Calculated properties

crystal & case & method & remark & C 1s BE (vs. E$_{vac}$ of the adsorbate-free surface, one-point calibration to experiment) [eV] \\
\hline
am-SiO$_2$ with a surface concentration of 4.1 Si-CH$_3$ moieties per nm² & C atom (in C3H6O2; bonded to 3 H and C) of reacted EtCOOH (turned into C4H9O2 (with CH3 from the slab, on Si)), adsorbed at a surface density of 0.69 × 10¹⁴ per cm² & PBEsol ΔSCF on r2SCAN+rVV10 geometries & its lab check passed, but had no case like this; one small patch, and a learned potential made the glass; other products may be lower & 289.78 \\